First-principles data

Compound	Space group	Case	Theory	Remark	Result
splitting of a free InH(NH2) molecule into neutral In(NH2) and H fragments	-	-	B2GP-PLYP-D3(BJ)//ωB97X-D3(BJ)	not checked against measurements	bond dissociation energy D_0 0.92 eV
substitutional chlorine impurity (Cl_O) in an amorphous oxide of In and Zn in the atomic ratio 1:1	-	at an O site originally bonded to In at 2.08 Å, In at 2.09 Å, In at 2.26 Å, In at 2.33 Å	DFT-r2SCAN	a learned potential made the glass; not checked against measurements; one site in one model; includes a lasting rearrangement of the glass	energy change on filling the oxygen vacancy from ½Cl2 (charge +2 before and +1 after, Fermi level at the conduction band edge, negative if favourable) -0.88 eV
bixbyite indium oxide	Ia-3	magnesium-vacancy pair (Mg_In–V_In), charge -1, spin 1/2, on the In site with 6 O at a mean 2.18 Å and the In site with 6 O at a mean 2.19 Å, about C1 symmetry, nucleus: In with 6 O at 2.09 to 2.49 Å, 3.33 Å from the atom with the most spin	DD-PBE0 on HSE06 geometries	the isotropic part lacks core polarization	A_iso(¹¹⁵In) -31.3 MHz; ¹¹⁵In dipolar hyperfine coupling T (A∥ = A_iso + 2T) 1.09 MHz
clean (001) surface of C54-TiSi2	-	dichlorobis(cyclopentadienyl)hafnium adsorbed, 1.57 nm² cell, gas at 10 Pa	transition-state theory on r2SCAN+rVV10	not checked against measurements; the adsorbed molecule has a nearly broken bond; the slab has a lower form	log10(equilibrium coverage) of the molecularly adsorbed species at 250 °C, as a fraction of sites and with reactions neglected 0.0
Al6 Ru1	Cmcm	r2SCAN structure, axes b < a < c	r2SCAN + Boltzmann transport with a constant mean free path	not checked against measurements	orbital magnetoresistance with the field perpendicular to the current (three-axis average, field × mean free path = 100 T nm) 3.7 %; orbital magnetoresistance with the field perpendicular to the current (three-axis average, field × mean free path = 1000 T nm) 110 %; longitudinal orbital magnetoresistance Δρ/ρ at Bℓ = 100 T nm, averaged over three axes 1.9 %; longitudinal orbital magnetoresistance Δρ/ρ at Bℓ = 1000 T nm, averaged over three axes 22 %
alpha-quartz silica	-	tin-lithium pair (Sn_Si–Li_i), charge +1, atom: Sn with 4 O at 1.89 to 1.96 Å, part of the defect	r2SCAN ΔSCF	such values missed their lab check, which had only other elements	Sn 3d XPS chemical shift vs. Sn on the Si site (q = 0) 1.22 eV; Sn 3d initial-state CLS vs. Sn_Si (q = 0) 1.27 eV; Sn 3d XPS shift due to final-state effects (referenced to tin substituting for silicon in the 0 charge state) -0.05 eV
polar orthorhombic (Pca21) HfO2 with Nd on 6.25% of the cation sites and compensating vacancies on 1.56% of the O sites	-	stress-free, one quasi-random Hf30Nd2O63 cell	r2SCAN+rVV10	not checked against measurements	a-axis lattice constant 5.258 Å; b 5.041 Å; c lattice parameter 5.082 Å
the gas-phase reaction SnMe(OH)3 → Sn(OH)3 + Me	-	-	CCSD(T)//PBE0-D3(BJ)	-	bond dissociation enthalpy (BDE) at 298 K 294.0 kJ/mol
clean Ru(0001)	-	reaction Hf(OtBu)4 → C16H35HfO4* + H* (by C-H scission; Hf(OtBu)4 = tetrakis(tert-butoxo)hafnium) at a full inhibitor layer of acetylacetone (enol) (bound by Hacac → C5H7O2* + ½ H2; 2.5 per nm²), 1.57 nm² cell	optB88-vdW//r2SCAN+rVV10	not checked against measurements; the inhibitors move aside, over an unknown barrier	apparent activation energy relative to the separated reactants 0.69 eV; surface reaction barrier starting from the adsorbed state 2.18 eV; change in transition-state energy on inhibition, inhibited minus uninhibited, most favourable site on each surface 2.41 eV; reaction energy to the adsorbed products, relative to the separated reactants 0.51 eV
gaseous SiH2ClI	-	name: chloroiodosilane	binary-encounter-Bethe (BEB) theory on Hartree-Fock orbitals with an ωB97M-V threshold	not checked against measurements	maximum total EI cross section 12.0 Å²; incident electron energy at maximum ionization cross section 60 eV
SiO2 on biaxially strained Si0.75Ge0.25(001) (in-plane lattice constant of Si)	-	Si dangling bond (backed by two Si and one Ge, a centre of the Pb family) near the interface, 0.9 Å into the Si0.75Ge0.25 from interface 1, total charge 0, reaction: Si-H → bare Si + H in a nearby bond	DFT-HSE06	one path at one site in one model; the products have a lower arrangement; this method missed its lab check	total-energy change from initial to final state 2.00 eV
aqueous-phase deprotonation step [Sb(C2H4NO2)(OH)2(H2O)] → [Sb(C2H4NO2)(OH)3]⁻ + H⁺	-	ligand, in any protonation state: glycinate	LC-ωPBE-D3(BJ)/SMD//B3LYP-D4 with no outer waters and a literature proton hydration energy	the same calculation in ωB97M-V/SMD missed its lab check; the method's mean absolute error on like measurements is 4.1 log units	acid ionization constant (pK_a) at 25 °C 10.7
surface reaction Ta(CH3O)(NH)(ads) + H(ads) → Ta(NH)(ads) + CH3OH(ads) on N-terminated ε-TaN(10-11)	-	-	r2SCAN+rVV10//rev-vdW-DF2	the same calculation in rev-vdW-DF2 missed its lab check; only an estimate, as no saddle converged	activation barrier with respect to the separately adsorbed reactants 2.78 eV
melt-quenched amorphous InGaZnO4 (quench rate 3 K/ps)	-	O atom (bonded to 1 In and 3 Zn; 3.76 Å from the defect) at interstitial H (charge -1; as a hydroxyl; nearest metals Ga at 2.4 Å, In at 2.5 Å, Zn at 2.6 Å, In at 2.6 Å and Ga at 3.5 Å)	DFT-r2SCAN	not checked against measurements; a learned potential made the glass; metals trap two of the electrons, and in HSE06 such forms are almost never as stable as charge +1; includes a lasting rearrangement of the glass; without the cell's charged background, about 0.2 eV higher per unit of positive charge; with the core hole its sign may differ	O 1s XPS binding energy shift (initial-state approximation) referenced to the mean of all O sites in the defect-free film -0.08 eV; initial-state ΔBE(O 1s) vs. the same atom without the defect 0.22 eV
w-ZnO:Be with Be at 8.33% of cation sites	-	stress-free, one quasi-random Zn44Be4O48 cell, single domain	DFT (LDA)	not checked against measurements	piezoelectric constant e33 1.27 C/m2; piezoelectric constant e31 -0.67 C/m2; piezoelectric constant e15 -0.52 C/m2; e31,f -1.30 C/m2
clean Mo(110)	-	surface Mo atom (bonded to H and 10 Mo; level with the adsorbate-free surface's top heavy atom; one of 6 alike) beside reacted GeH4 (split into GeH (on Mo) and 3 × H (on Mo)), coverage 0.89 per nm²	PBEsol ΔSCF on r2SCAN+rVV10 geometries	its lab check passed, but had no case like this; other products may be lower	Mo 3d5/2 binding energy (referenced to the Fermi level, calibrated to one measured line) 227.71 eV; Mo 3d5/2 chemical shift referenced to the substrate's own Mo 3d5/2 line -0.19 eV
tungstenite (tungsten disulfide)	P63/mmc	nitrogen-vacancy pair (N_S–V_S), 2H polytype, at the measured lattice, charge -1, atom: N with 3 W at 1.99 to 2.05 Å, part of the defect	DFT-r2SCAN	-	ground-state partial charge on nitrogen from Bader analysis -1.23 e
zincblende silicon carbide	-	tungsten incorporated on the carbon sublattice, charge +4, W relaxed off the site, like an interstitial beside a vacancy	DFT-PBEsol	-	on-site force constant of W along the softest direction 26.8 eV/Å²; intermediate principal on-site spring constant k_mid of tungsten 38.7 eV/Å²; on-site force constant of W along the stiffest direction 38.7 eV/Å²
cleavage of the Si–O bond by aqueous HF2⁻ in the Si(OH)3-OSi(OH)3 cluster model of SiO2	-	4 further explicit waters, etchant at 1 mol/L, associative path	PBE0-D3(BJ)/SMD//B3LYP-D4	this method missed its lab check; the change with temperature is unreliable	log10 of the Eyring rate constant per bond (s⁻¹) at 80 °C and 1 M etchant 5.5
one oxygen atom introduced into the amorphous Ru70Ta30 structure	-	in one cell, at the highest saddle of the easiest endless path, with nearby atoms Ta 1.96, Ta 1.97, Ru 2.12 Å away, without zero-point energy	RPBE on rescaled r2SCAN geometries	not checked against measurements; for H in metallic glasses such barriers are mostly above the measured ones; a learned potential made the glass	per-atom activation energy of the permeation coefficient with spin-triplet O2 gas as the reference -0.33 eV; activation energy of the diffusion coefficient 1.47 eV
Pca2₁ Hf0.5Zr0.5O2 with 6.25% Ge on the cation sites	-	(111) film at 0% biaxial strain, one quasi-random Hf15Zr15Ge2O64 cell	r2SCAN+rVV10	-	mean BEC of Ge 4.43 e; mean BEC of Hf 5.24 e; mean BEC of Zr 5.31 e; mean BEC of O -2.61 e
clean (-111) facet of m-ZrO2	-	ligand transfer O* + SOCl2 → O-SOCl* + Cl*, which hands Cl to a top Zr atom (originally bonded to 6 O), 1.33 nm² cell	ωB97M-V//r2SCAN+rVV10	not checked against measurements; the ligand ends on another atom	E(product) − E(separated reactants) -3.50 eV
a-Al2O3/a-SiO2 stack	-	Si atom (bonded to 4 O at 1.59 to 1.68 Å; 0.2 Å into the amorphous Al2O3 from the interface) in a stack	PBEsol ΔSCF on HSE06 geometries	atoms' shifts narrowly missed their lab check; one small model of the interface; the frozen core made Si's shifts 12% too large in test molecules; includes this model's interface dipole	E_B − ⟨E_B⟩ for Si 2p (average taken inside the amorphous SiO2) -0.81 eV; initial-state component of the silicon 2p chemical shift from the mean peak position inside the amorphous SiO2 -0.62 eV; ΔBE(Si 2p) from final-state screening (vs. a-SiO2 interior average) -0.19 eV
Ca-doped monoclinic Hf0.5Zr0.5O2 (P21/c) with Ca on 3.12% of cation sites and charge-compensating vacancies on 1.56% of O sites	-	clamped to the polar phase's (111) plane at -1% biaxial strain, in its own lowest orientation, one quasi-random Zr16Hf15CaO63 cell	r2SCAN+rVV10	the monoclinic phase is strongly distorted	volumetric mass density 7.712 g/cc; effective polar-mode frequency 287 cm^-1